First-principles data

Compound & Symmetry & System & Functional & Remark & Result \\
\hline
Sc2C & R-3m & neutral Sc vacancy, 36-atom cell, Sc-rich & DFT-r2SCAN & - & energy of formation 4.15 eV \\
Pt2LaMg2(1 0 0) surface & I4/mmm & 10.2 Å thick film & DFT-r2SCAN & doubtful & electronic density of states near the Fermi level (within about 0.2 eV) 0.356 states/eV per atom \\
Ca2PbBr6 & C2/m & sheet, 2 layers & rVV10 & - & m_e* 0.74 m_e \\
Ti2Pd3 & Cmcm & (010) surface, 9.4 Å film & DFT-PBEsol & - & electronic density of states near the Fermi level (within about 0.4 eV) 0.991 states/eV per atom \\
Ru2Rh2NiAl5 & - & (110) film, about 8 Å thick & DFT-PBEsol & - & theoretical E_g 0.00 eV \\
Y3Se2(10-10) surface & R-3c & 7.9 Å thick film & PET-OMAD-S (machine-learned potential) & - & surface energy 0.93 J/m2 \\
Al5Ti2Zr & I4/mmm & - & DFT-r2SCAN & - & unit cell dimension a 4.000 angstrom; lattice constant c 16.61 angstrom \\
InCuAuPt & I-4m2 & - & DFT-r2SCAN & - & unit cell dimension a 4.025 angstrom; lattice constant c 7.927 angstrom; crystallographic density D_x 14.75 g/cm³; ⟨d_NN⟩ 2.824 angstrom; minimum distance between any two atoms 2.824 angstrom \\
GaPd2Mn & P4/mmm & point defect Pd(Ga)^{×}, pure-element reservoirs, 32-atom supercell & DFT-PBEsol & - & energy of formation 0.40 eV \\
Zr5Sc3N8 & R-3m & - & r2SCAN+rVV10 & - & electronic density of states near the Fermi level (within about 0.4 eV) 0.263 states/eV per atom \\
B2 AlPd & Pm-3m & point defect Sn(Pd), 12.5% Sn-doped & WC & - & electronic density of states near the Fermi level (within about 0.4 eV) 0.242 states/eV per atom \\
ordered In0.6Ga0.4Sb(1 0 0) surface & I-4m2 & 4.5 Å thick film & DFT (LDA) & doubtful: it includes the strain energy of another functional's geometry & surface energy 0.47 J/m2 \\